DFT results

With rev-vdW-DF2, we obtain for the reaction HI* → H* + I* on Al/Cu-terminated θ-CuAl2(101) (remark: the saddle is mainly another motion than the bond's breaking) an iodine-hydrogen distance in the activated complex (bond being broken) of 1.64 angstrom, an imaginary frequency of the transition state (magnitude, rigid slab) of 110 cm⁻¹, a total net Bader charge of the adsorbed species in the TS geometry of -0.01 e and a ZPE correction to E_a,fwd of -0.01 eV.
With LC-ωPBE-D3(BJ)/SMD//B3LYP-D4, we obtain for the aqueous Si(OH)3-OSi(OH)2F + OH⁻ reaction (Si–O cleavage, SiO2 cluster model) (3 further explicit waters, etchant at 1 mol/L, associative path) (remark: this method missed its lab check) an activation free energy at 25 °C (largest rise from the reactants or any earlier minimum) of 65.6 kJ/mol and a log10 of the Eyring rate constant per bond (s⁻¹) at 25 °C and 1 M etchant of 1.3.